Simulation summary

* amorphous Al2O3 on amorphous In3GaZn2O8, Ga atom (bonded to 1 N at 1.91 Å and 4 O at 1.93 to 2.11 Å; bonded to the added N; 0.9 Å into the amorphous In3GaZn2O8 from the interface) at an O vacancy with added N (charge -1; 0.1 Å into the amorphous In3GaZn2O8 from the interface) in a stack: HSE06 ΔSCF (remark: atoms' shifts narrowly missed their lab check; one small model of the interface) gallium 2p binding energy minus its average over the interior of the amorphous In3GaZn2O8 lacking the defect -0.18 eV
* ceria (CeO2) [Fm-3m], point defect Li_Ce: DD-RSH-CAM closest lithium–oxygen distance, charge state +1 1.91 angstrom, Li off-site displacement, q = +1 0.92 angstrom, closest lithium–oxygen distance, charge state 0 1.98 angstrom, Li off-site displacement, q = 0 0.59 angstrom, closest lithium–oxygen distance, charge state -3 2.44 angstrom, Li off-site displacement, q = -3 0.06 angstrom
* the reaction HCOOH* → COOH* + H* on Ir(211) precovered with 1.6 (Cp) per nm², 1.82 nm² cell: optB88-vdW//rev-vdW-DF2 (remark: the same calculation in rev-vdW-DF2 missed its lab check on clean surfaces' barriers; any barrier to entering the layer is left out) energy of the activated complex relative to the reactant in the gas phase -0.87 eV
* Si, Al_Si–Al_Si complex, net spin 1 μB at charge -1 and 0 μB at charge -2: r2SCAN meta-GGA (remark: the pair isn't bound at some charges; one charge would lose its carrier to a band) ΔQ in the one-dimensional configuration coordinate diagram (-1/-2) 1.25 amu^½ Å, maximum atomic displacement between charge states -1 and -2 0.09 angstrom
* bilayer of H-MoSTe (Te-Mo-S from the bottom) on H-MoSTe (S-Mo-Te from the bottom) midway between AbA BcB and AbA CaC stacking, sites lettered from the bottom, anions in capitals: HSE06-D3(BJ) on r2SCAN+rVV10 geometries (remark: not checked against measurements; sensitive to the layer spacing, which this method didn't relax) relative energy with respect to AbA BcB stacking 29.51 meV per unit cell
* Ga–P bond oxidation in Ga(OH)2(H2O)-PH2 (GaP cluster model) by aqueous Br2, 3 further explicit waters, etchant at 1 mol/L, multistep oxidation: PBE0-D3(BJ)/SMD//B3LYP-D4 (remark: this method missed its lab check; rough, as its top isn't a saddle; the metal has fewer neighbors than in many solids, so may react far more easily than its film; the metal may hold too few waters; ωB97M-V's barriers on metals are below measured ones) largest free energy barrier at 25 °C measured from the reactants or any preceding minimum 7.6 kJ mol⁻¹, per-bond log10 TST rate (rate in s⁻¹) for 1 M etchant at T = 25 °C 11.5
* a free-standing (100) film of 6 cation layers cut from rutile (P42/mnm) SnO2, 2×1 cell, with 1 × (O added as a peroxide) on each face per 30 Å² cell: r2SCAN+rVV10 (remark: not checked against measurements) Δd_1,2/d_bulk (cation layers counted from the surface, average of both surfaces) 0.9 %, Δd_2,3/d_bulk (cation layers counted from the surface, average of both surfaces) 0.1 %, Δd_3,4/d_bulk (cation layers counted from the surface, average of both surfaces) 0.1 %
* a-Al2SiO5, reaction Al-O + HBr → Al-Br + H-O of one molecule with one Al-O bond, mean over 3 typical bonds: r2SCAN+rVV10 (remark: this method missed its lab check on reaction energies; a learned potential made the glass; the search is unsure in glasses with a metal; many such bonds gave no path; at some sites the attacked bond doesn't fully break; at some sites the search may have missed a lower form) product-state energy with the free molecule plus empty glass as the zero of energy (negative = more stable) 1.21 eV